{"formula": "SrRu2As2", "sg": "I4/mmm", "xc": "HSE06 hybrid DFT", "softest optical mode frequency at q = 0 (negative if unstable) [1/cm]": 97.74}